Task: estimate the ωB97X-D3(BJ) result for gaseous (CF3)2CHOH⁻ (doublet, rearranged, anion of: hexafluoroisopropanol).
Answer: shortest C–O distance 1.333 Å, shortest O–H distance 1.359 Å, shortest C–H distance 1.116 Å, shortest C-C distance 1.547 Å and shortest C–F distance 1.330 Å

Q: What does B3LYP-D4/C-PCM with no outer waters give for [PdCl(OH)(H₂O)₂] dissolved in water (square planar, spin multiplicity 1)?
A: The highest harmonic vibrational frequency is 3796 cm-1.